Computed values

Na3Tl3MnCl8 in R-3m / r2SCAN+U+rVV10 / cell volume per atom 27 Å3/atom
AuPd4Mn in No. 65 / r²SCAN / cell volume per atom 15 Å3/atom
AlRu10Nb5B4 in No. 83 / r²SCAN / cell volume per atom 13 Å3/atom
InZr2Sb3 in No. 115 / r²SCAN / cell volume per atom 24 Å3/atom
Pd7SnTe2 in I4/mmm / r²SCAN / cell volume per atom 18 Å3/atom
AlIn2KCl6 in No. 164 / r2SCAN+rVV10 / cell volume per atom 31 Å3/atom
W9LaO28 in No. 183 / r2SCAN+U / cell volume per atom 15 Å3/atom
Heusler Ru2TiGa in Fm-3m / r²SCAN / cell volume per atom 14 Å3/atom
IrLiRb2Cl6 in No. 164 / r2SCAN+rVV10 / cell volume per atom 24 Å3/atom
RhYSb2 in No. 129 / r²SCAN / cell volume per atom 23 Å3/atom
CsAuBr4 in C2/c / r2SCAN+rVV10 / cell volume per atom 35 Å3/atom
Ti8MnGa2 in Immm / r²SCAN / cell volume per atom 16 Å3/atom
Sc6AuAs2Se3 in C2/m / r²SCAN / cell volume per atom 21 Å3/atom
Mo4W2Ta2Ti in No. 12 / r²SCAN / cell volume per atom 16 Å3/atom
Sn4Cu4La3 in No. 71 / r²SCAN / cell volume per atom 23 Å3/atom
Ta3MnSe8 in No. 44 / r2SCAN+rVV10 / cell volume per atom 22 Å3/atom